optB88-vdW//rev-vdW-DF2 run on cyclo-[CH(SiCl)CHCHCHCH] on Si-terminated NbSi2(10-12) (remark: the same calculation in rev-vdW-DF2 missed its lab check) finished: formation energy ΔE_f with respect to gaseous HCl, SiH4, CH4 and H2 = 3.82 eV
rev-vdW-DF2 run on CH3CCHC(CH2)O* on ScSi(010) (Sc/Si termination, cell with c < a < b) (remark: this method missed its lab check) finished: formation energy taking CH4(g), H2O(g) and H2(g) as reference states = 3.70 eV
rev-vdW-DF2 run on SiClCH3(ads) on Si-terminated TiSi2(111), C54 phase (remark: this method missed its lab check) finished: formation energy ΔE_f with respect to gaseous CH4, SiH4, HCl and H2 = -1.14 eV
rev-vdW-DF2 run on BF2 on Mo(321) with 23.4 preadsorbed B atoms per nm², surface cell area 1.11 nm² (remark: this method missed its lab check on clean surfaces; the layer has a lower arrangement that the search missed) finished: formation energy taking HF(g), BH3(g) and H2(g) as reference states = -3.73 eV, ΔΔE_ads vs. clean surface (positive = weaker binding) = -0.18 eV
optB88-vdW//rev-vdW-DF2 run on CH3C(CH)NCCH2 surface species on a CoSi2(111) slab with silicon termination (remark: the same calculation in rev-vdW-DF2 missed its lab check) finished: formation energy taking CH4(g), NH3(g) and H2(g) as reference states = 5.35 eV
rev-vdW-DF2 run on Ru(tmm)(CO)2 adsorbed on Ru(10-15), tmm: trimethylenemethane (remark: this method missed its lab check) finished: formation energy relative to Ru(s), CH4(g), H2O(g) and H2(g) = 3.91 eV
hybrid DFT (HSE06) run on Zn on Hf's site near the interface of amorphous HfO2 on amorphous In3GaZn2O8, 5.8 Å into the amorphous HfO2 from interface 2, at a site bonded to 6 O, Fermi level at the VBM of amorphous In3GaZn2O8, against hcp Zn and hcp Hf (remark: one site in one model; a hybrid's energy for a metal is a doubtful reference; not checked against measurements) finished: formation energy of the defect with charge q = 0 = 9.31 eV, formation energy of the defect with charge q = -1 = 10.74 eV, formation energy of the defect with charge q = -2 = 11.91 eV
DFT (r2SCAN) run on interstitial H near the interface of amorphous SiO2 on amorphous InGaZnO4 (model 2), 0.1 Å into the amorphous InGaZnO4 from interface 1, bonded to 1 O at charge +1, bonded to 1 In + 1 Zn at charge -1, Fermi level at the VBM of amorphous InGaZnO4, against H2 molecules (remark: one site in one model; not checked against measurements) finished: formation energy of the defect with charge q = +1 = -2.31 eV, formation energy of the defect with charge q = -1 = 2.32 eV
rev-vdW-DF2 run on Ir(cod) adsorbed on Al/Ir-terminated IrAl(110), cod: 1,5-cyclooctadiene (remark: this method missed its lab check) finished: energy of formation from Ir(s), CH4(g) and H2(g) = 6.75 eV
DD-PBE0 run on substitutional F at the O site in amorphous InGaZnO4, Fermi level at E_c, reference states 1/2 F2 and 1/2 O2, first shell of the O site before defect formation: Ga 1.90 Å, Zn 2.13 Å, In 2.18 Å, In 2.25 Å (remark: a learned potential made the glass; not checked against measurements; one site in one model) finished: formation energy at charge +1 = -0.33 eV, formation energy at charge -1 = 0.02 eV
r2SCAN+rVV10//rev-vdW-DF2 run on dmap adsorbed on Al-terminated θ-CuAl2(001) precovered with 10.9 O per nm², 1.46 nm² cell, dmap: 1-dimethylamino-2-propoxide (remark: the same calculation in rev-vdW-DF2 missed its lab check on clean surfaces; the surface itself rearranges; the layer rearranges into a lower form than its reference; the layer has a lower arrangement that the search missed; may include a further rebuilding of the surface) finished: formation energy ΔE_f with respect to gaseous CH4, H2O, NH3 and H2 = 1.74 eV, ΔΔE_ads vs. clean surface (positive = weaker binding) = -0.59 eV
DD-PBE0 run on interstitial O in amorphous In-Ga-Zn oxide (In:Ga:Zn = 1:3:2), at a site where it rests at charge 0 as a peroxide ion, with O bonded to Zn at 2.06 Å, In at 2.16 Å, Zn at 2.17 Å, and O bonded to Zn at 1.94 Å, Zn at 1.99 Å, Fermi level at the conduction band minimum, against ½O2 (remark: a learned potential made the glass; not checked against measurements, and a related check on crystals missed; a single hole may be bound too weakly; one site in one model) finished: formation energy at charge -1 = -0.30 eV
rev-vdW-DF2 run on Ta(CH3C(CH2)CH3)F4 adsorbed on Al3Ta(110) terminated by a layer of Al atoms (remark: this method missed its lab check) finished: formation energy relative to Ta(s), CH4(g), HF(g) and H2(g) = -3.30 eV
HISS run on interstitial O in amorphous Ga-Zn oxide (Ga:Zn = 1:5), at a site where it rests at charge 0 as a peroxide ion, with O bonded to Zn at 2.03 Å, Zn at 2.04 Å, Zn at 2.06 Å, and O bonded to Zn at 1.93 Å, Zn at 2.10 Å, Fermi level at the conduction band minimum, against ½O2 (remark: a learned potential made the glass; not checked against measurements, and a related check on crystals missed; a single hole may be bound too weakly; one site in one model) finished: formation energy at charge -1 = -0.45 eV
RPBE//rev-vdW-DF2 run on NH* on Ir(211) (remark: the same calculation in rev-vdW-DF2 missed its lab check) finished: ΔE_form (ref. NH3(g) and H2(g)) = -0.05 eV
DFT (r2SCAN) run on F on O's site in amorphous In-Ga oxide (In:Ga = 3:1), at an O site originally bonded to In at 2.06 Å, In at 2.07 Å, In at 2.10 Å, Fermi level at the conduction band minimum, against ½F2 and ½O2 (remark: a learned potential made the glass; not checked against measurements; one site in one model) finished: formation energy at charge +1 = -1.72 eV
optB88-vdW//rev-vdW-DF2 run on CF* on Rh(211) (remark: the same calculation in rev-vdW-DF2 missed its lab check) finished: formation energy taking CH4(g), HF(g) and H2(g) as reference states = 1.15 eV
DFT (r2SCAN) run on interstitial O near the interface of amorphous Al2O3 on amorphous InGa3Zn2O8, 6.4 Å into the amorphous InGa3Zn2O8 from interface 2, bonded to 1 O at charge +2, bonded to 1 Ga + 2 In + 1 Zn at charge -2, Fermi level at the VBM of amorphous InGa3Zn2O8, against O2 molecules (remark: one site in one model; not checked against measurements) finished: formation energy of the defect with charge q = +2 = 0.35 eV, formation energy of the defect with charge q = +1 = 0.53 eV
r2SCAN+rVV10//rev-vdW-DF2 run on SiN adsorbed on Si-terminated TaSi2(10-12) (remark: the same calculation in rev-vdW-DF2 missed its lab check) finished: formation energy taking NH3(g), SiH4(g) and H2(g) as reference states = -0.94 eV
rev-vdW-DF2 run on Hf(cyclo[CCHCHCHCH])Cl3 adsorbed on Si-terminated HfSi(210) (axes b < c < a) (remark: this method missed its lab check) finished: formation energy relative to Hf(s), CH4(g), HCl(g) and H2(g) = -1.68 eV
r2SCAN+rVV10//rev-vdW-DF2 run on CHCCHCHC adsorbed on Al-terminated γ-TiAl(110) (remark: the same calculation in rev-vdW-DF2 missed its lab check; the slab's lower magnetic state isn't used) finished: ΔE_form (ref. CH4(g) and H2(g)) = 5.87 eV
optB88-vdW//rev-vdW-DF2 run on SiH3SiHSiH3 on Si-terminated tetragonal MoSi2(112) with 19.4 preadsorbed Mo atoms per nm², surface cell area 1.24 nm² (remark: the same calculation in rev-vdW-DF2 missed its lab check on clean surfaces; the surface itself rearranges; a bond is so stretched that an adsorbate may be little more than its pieces; the layer rearranges into a lower form than its reference; an adsorbed state may be short-lived) finished: ΔE_form (ref. SiH4(g) and H2(g)) = -4.70 eV, ΔΔE_ads vs. clean surface (positive = weaker binding) = -3.58 eV
optB86b-vdW on r2SCAN geometries run on NiSi (space group Pnma, No. 62), neutral vacancy on the Si sublattice (V_Si), element-rich limits at μ_i = μ_i(pure element) or where a vacancy formation energy reaches zero, other compounds neglected (remark: not checked against measurements) finished: E_f (Ni-rich) = 0.76 eV, E_f (Si-rich) = 1.74 eV
rev-vdW-DF2 run on Ni(CO)* on Ni(111) (remark: this method missed its lab check) finished: formation energy relative to Ni(s), CH4(g), H2O(g) and H2(g) = 1.95 eV
HISS run on interstitial Cl in amorphous In-Ga-Zn-O with an In:Ga:Zn atomic ratio of 5:1:6, site optimized at q = -1 to chloride, Cl bound to Zn neighbors at 2.33 Å, 2.47 Å and 2.65 Å, ε_F at the CBM, Cl chemical potential from ½Cl2 (remark: a learned potential made the glass; not checked against measurements; one site in one model) finished: formation energy at charge -1 = -0.76 eV
optB88-vdW//rev-vdW-DF2 run on SiOH surface species on a Mo3Si(110) slab with silicon termination (remark: the same calculation in rev-vdW-DF2 missed its lab check) finished: formation energy taking H2O(g), SiH4(g) and H2(g) as reference states = -1.30 eV
r2SCAN+rVV10//rev-vdW-DF2 run on Mo(HCl)(NH) adsorbed on the Mo/N-terminated (001) surface of β-Mo2N (remark: the same calculation in rev-vdW-DF2 missed its lab check; some starts fell apart, so it may be short-lived) finished: formation energy relative to Mo(s), HCl(g), NH3(g) and H2(g) = 0.51 eV
HSE06 (relaxed in HSE06) run on O-site F in amorphous In-Zn mixed oxide ([In]:[Zn] = 1:1), O site with original O–In bond lengths of 2.08, 2.09, 2.26 and 2.33 Å, E_F at the CBM, referenced to ½F2 and ½O2 (remark: a learned potential made the glass; not checked against measurements; one site in one model) finished: formation energy at charge +1 = -1.61 eV
r2SCAN+rVV10//rev-vdW-DF2 run on cyclo[C(CH)CCCHCH] adsorbed on Si-terminated NiSi2(111) (remark: the same calculation in rev-vdW-DF2 missed its lab check) finished: ΔE_form (ref. CH4(g) and H2(g)) = 9.06 eV
HSE06 (relaxed in HSE06) run on O-site N in amorphous In-Zn mixed oxide ([In]:[Zn] = 5:1), at an O site originally bonded to Zn at 2.04 Å, In at 2.27 Å, In at 2.32 Å, In at 2.43 Å, In at 2.53 Å, Fermi level at the conduction band minimum, against ½N2 and ½O2 (remark: a learned potential made the glass; not checked against measurements, and a related check on crystals missed; one site in one model) finished: formation energy at charge +1 = 4.75 eV, formation energy at charge 0 = 4.54 eV, formation energy at charge -1 = 4.05 eV
hybrid DFT (HSE06) run on defect of charge +2 consisting of holes self-trapped as a peroxide in an amorphous oxide of indium, gallium and zinc in the atomic ratio 1:3:6, on atoms within a few Å of an O site at the top of the valence band, originally bonded to Ga at 1.86 Å, Zn at 1.92 Å, In at 2.11 Å, Fermi level at the conduction band minimum, against the perfect film (remark: a learned potential made the glass; not checked against measurements, and a related check on crystals missed; one site in one model) finished: formation energy at charge +2 = 4.30 eV
RPBE//rev-vdW-DF2 run on Pt(CH2CHCH)* on Pt(111) (remark: the same calculation in rev-vdW-DF2 missed its lab check) finished: energy of formation from Pt(s), CH4(g) and H2(g) = 4.25 eV